Simulation summary

When a (110) slab of GeSc<sub>4</sub>Te<sub>4</sub> (C2/m, no. 12) (3.8 Å film) is calculated with r2SCAN, the EA is 4.17 eV.
We ran r²SCAN+D3(BJ) on a sheet of WSTe (Pmma) (3 layers) and found that its EA is 3.91 eV.
When a (11-20) slab of BaMnO<sub>6</sub>Pt (P312, no. 149) (5.1 Å film) is calculated with PBEsol, the EA is 5.81 eV.
We ran r²SCAN+SOC on the (001) surface of Rh2WO6 (P42/mnm) (9.0 Å film) and found that its EA is 4.25 eV.
We ran PBEsol+D3(BJ)-ATM on an atomically thin sheet of S<sub>2</sub>Sb<sub>2</sub>Te (R3m, no. 160) (1 layer) (remark: doubtful) and found that its EA is 3.97 eV.
When the (11-20) surface of RaGaAs (P3m1) (8.7 Å film) is calculated with r2SCAN, the EA is 2.79 eV.
We ran HISS on the (11-20) surface of InAlSbAs (P3m1) (4.3 Å film) and found that its EA is 3.48 eV.
When the (100) surface of PbSn2Te3 (Immm) (9.0 Å film) is calculated with N12, the EA is 3.55 eV.
We ran LDA on a (100) slab of CGe<sub>3</sub>Si<sub>2</sub> (I-4m2, no. 119) (7.4 Å film, hydrogen-capped) and found that its EA is 3.82 eV.
We ran LDA on a (11-20) slab of magnesium nitride (R-3c, no. 167) (5.4 Å film) and found that its EA is 2.34 eV.
We ran EV93 on a (100) slab of Hg<sub>2</sub>MgSe<sub>3</sub> (Imm2, no. 44) (8.6 Å film) and found that its EA is 3.92 eV.
When a (001) slab of AgSe<sub>2</sub>Y (P2<sub>1</sub>2<sub>1</sub>2<sub>1</sub>, no. 19) (6.8 Å film) is calculated with r²SCAN+rVV10+SOC, the EA is 3.92 eV.
We ran BEEF-vdW on a (010) slab of NiPt<sub>2</sub>Si<sub>3</sub>Ti<sub>3</sub> (Imm2, no. 44) (12.2 Å film) and found that its EA is 4.28 eV.
We ran r2SCAN on a thin film exposing the (110) face of I<sub>3</sub>InMn (about 8 Å thick (on the ordered crystal's own axes), with Br for the outermost I) and found that its EA is 3.89 eV.
When a (010) slab of CuGaSTe (Cc, no. 9) (12.0 Å film) is calculated with HSE06, the EA is 3.49 eV.
When a (100)-oriented surface of HgSr2AsSb (No. 36) (4.6 Å film) is calculated with sX-LDA, the EA is 3.26 eV.